Computed values

[DFT (r2SCAN)] ordered Mg0.5Zn0.5O (space group Pmn21, No. 31), +1.6% biaxial strain in the (001) plane: atomic volume = 12.4 A^3/atom